When the ordered Cd0.5Hg0.5S0.5Te0.5(11-20) surface [#160] (4.4 Å thin film) is calculated with DFT-PBEsol, the electron affinity is 3.89 eV.